- KMnCl3 in P4/mbm: GGA-PBEsol (remark: not the ground state) second-order elastic constant C44 16.98 GPa, maximum site-projected spin moment 4.441 Bohr magnetons, ν (Hill average) 0.301, longitudinal sound speed in the polycrystalline material 4.596 km s⁻¹, transverse sound velocity v_t of the polycrystalline aggregate 2.450 km s⁻¹, elastic Debye temperature θ_D 282.8 K [lab value: KMnCl3 (β, Pnma): ordered moment 3.78 μB (for Mn, spiral magnetic structure)]
- SrV3O8(100) surface in C2/m, 12.9 Å thick: r²SCAN electron affinity χ 4.96 eV
- InGa2AlO6 in R-3, neutral O interstitial, 40-atom supercell, elemental reference states: TM (remark: doubtful: it includes the strain energy of another functional's geometry) E_f 1.62 eV
- Ca2Mg6Y in P6/mmm: GGA-PBEsol second-order elastic constant C44 11.30 GPa, ν (Hill average) 0.266, longitudinal sound speed in the polycrystalline material 5.051 km s⁻¹, transverse sound velocity v_t of the polycrystalline aggregate 2.850 km s⁻¹, elastic Debye temperature θ_D 314.1 K